Computed values

| Formula | Symmetry | Functional | Remark | Net magnetic moment [μB/atom] |
|---|---|---|---|---|
| rhombohedral NdClF2 | R-3m, #166 | rev-vdW-DF2 | 4f moments left out | 0.0 |